Simulation summary

According to rev-vdW-DF2, the band of the bend of OH bonded to Si (mixed with the Si-O stretch of OH bonded to Si; motion of the slab's own bonds; one mode per cell) at the reacting site before the step O-H* + BCl3 → O-BCl2* + HCl on hydroxylated (101) face of α-cristobalite SiO2 with 4.9 OH nm⁻² present as single silanols (simulation cell of 1.6 nm²) (remark: not checked against measurements) has an out-of-plane IR intensity per cell of 11 km/mol.